{"compound": "ZrVO4F", "space_group": "#12", "method": "DFT-r2SCAN", "C44 [GPa]": 21.7, "C55 [GPa]": 62.0, "C66 [GPa]": 26.3, "C15 [GPa]": 30.0, "C25 [GPa]": 0.0, "C35 [GPa]": 18.1}
{"compound": "AlVW2O8", "space_group": "P2/c", "method": "r²SCAN+U", "C46 [GPa]": -8.2}
{"compound": "Mg2In3Bi4", "space_group": "#12", "method": "r²SCAN+rVV10", "remark": "elastically unstable", "C44 [GPa]": 9.9, "C55 [GPa]": 13.2, "C66 [GPa]": -1.4, "C15 [GPa]": -7.6, "C25 [GPa]": 6.6, "C35 [GPa]": -3.7}
{"compound": "Ca2CuSn6", "space_group": "Amm2", "method": "DFT-r2SCAN", "C44 [GPa]": 25.7, "C55 [GPa]": 22.2, "C66 [GPa]": 38.5}
{"compound": "Sc2Pt2Ga", "space_group": "#71", "method": "DFT-r2SCAN", "C44 [GPa]": 17.8, "C55 [GPa]": 33.7, "C66 [GPa]": 53.8}
{"compound": "SrCaB2O5", "space_group": "#61", "method": "DFT-r2SCAN", "C44 [GPa]": 31.1, "C55 [GPa]": 25.6, "C66 [GPa]": 46.1}
{"compound": "Hf6RhSe2", "space_group": "#189", "method": "DFT-r2SCAN", "C11 [GPa]": 216, "C12 [GPa]": 92.6, "C13 [GPa]": 106, "C33 [GPa]": 214, "C44 [GPa]": 84.5}
{"compound": "RbTiI3", "space_group": "#1", "method": "r²SCAN+U+rVV10", "C45 [GPa]": 0.0, "C46 [GPa]": -0.1, "C56 [GPa]": 0.0}
{"compound": "C10H9BrO5", "space_group": "P-1", "method": "r²SCAN+rVV10", "C45 [GPa]": 0.7, "C46 [GPa]": -0.7, "C56 [GPa]": -0.4}
{"compound": "Sr2DyMoO6", "space_group": "#14", "method": "r²SCAN+U", "C46 [GPa]": -2.5}
{"compound": "SiS2-type BeBr2", "method": "r²SCAN+rVV10", "C11 [GPa]": 14.2, "C12 [GPa]": 8.5, "C13 [GPa]": 3.0, "C22 [GPa]": 15.5, "C23 [GPa]": 6.5, "C33 [GPa]": 55.0}
{"compound": "MgNbPd4", "space_group": "C2/m", "method": "DFT-r2SCAN", "C11 [GPa]": 278, "C12 [GPa]": 93.7, "C13 [GPa]": 122, "C22 [GPa]": 246, "C23 [GPa]": 125, "C33 [GPa]": 246}
{"compound": "Y2Ti2O7", "space_group": "#36", "method": "DFT-r2SCAN", "C11 [GPa]": 284, "C12 [GPa]": 121, "C13 [GPa]": 174, "C22 [GPa]": 225, "C23 [GPa]": 95.5, "C33 [GPa]": 193}
{"compound": "Sr3CaIrO6", "space_group": "#167", "method": "DFT-r2SCAN", "C11 [GPa]": 174, "C12 [GPa]": 81.9, "C13 [GPa]": 68.9, "C33 [GPa]": 238, "C44 [GPa]": 65.6, "C14 [GPa]": 5.7}
{"compound": "CsGdSiS4", "space_group": "P212121", "method": "r²SCAN+rVV10", "C11 [GPa]": 52.1, "C12 [GPa]": 15.6, "C13 [GPa]": 11.6, "C22 [GPa]": 69.9, "C23 [GPa]": 11.6, "C33 [GPa]": 50.3}
{"compound": "Ba2PdH2S10O34", "space_group": "#2", "method": "DFT-r2SCAN", "C44 [GPa]": 10.8, "C55 [GPa]": 12.2, "C66 [GPa]": 20.4, "C14 [GPa]": 6.5, "C15 [GPa]": -9.6, "C16 [GPa]": -1.8}